Simulation summary

compound & symmetry & system & method & calculated minimum direct band gap [eV] \\
\hline
CdZn5O6 & P3m1 & -1.5% biaxial strain in the (0001) plane & PBE+D3 & 0.263 \\
antifluorite Na2Se & Fm-3m & +2% uniaxial strain along [001], other dimensions held & GW (G0W0 from PBE) & 3.383 \\
ordered In$_{0.5}$Sc$_{0.5}$N & P3m1, #156 & - & revPBE & 1.371 \\
ZnSiSe$_{3}$ & Cm, #8 & at 1.5 GPa & r2SCAN meta-GGA & 0.778 \\